Crystal  Space group  Functional  Band-gap ZPR with r2SCAN phonons [meV]  ΔEg(300 K) vs. the clamped-nuclei gap (r²SCAN phonons) [meV]  Band gap temperature coefficient near 300 K (r2SCAN phonons) [meV/K]
scandium aluminum carbide (ScAl₃C₃)  Pnma  r2SCAN's harmonic phonons, and in part a learned potential's expansion of a structure that it relaxed and DFT didn't  -88  -71  0.043